First-principles data

crystal  symmetry  method  heat of formation [eV per atom]
ThFeAl  Imma, orthorhombic  r2SCAN meta-GGA  -0.20
orthorhombic indium vanadate  -  r2SCAN+rVV10  -2.31